- cubic yttrium hexaboride (space group Pm-3m, No. 221): r2SCAN closest B–B contact distance 1.63 Å, d_NN(Y–B) 3.00 Å
- monoclinic strontium metaborate (space group P2_1/c, No. 14), absolute temperature 600 K: r2SCAN median group speed of heat-carrying modes in the direction of best heat conduction 2.6 km s⁻¹, median τ of heat-carrying phonons along the κ_max direction 3.9 ps